According to LAK, Ru2CaGe2 (space group I4/mmm, tetragonal) has a density of states within about 0.2 eV of the Fermi level of 0.353 states/eV per atom.
According to r2SCAN+D4, Ga2InBSb4 (space group Pm, monoclinic) (remark: doubtful: the average over energy may be far from the value at the Fermi level itself, and can even change the other way) has a density of states within about 0.2 eV of the Fermi level of 0.039 states/eV per atom.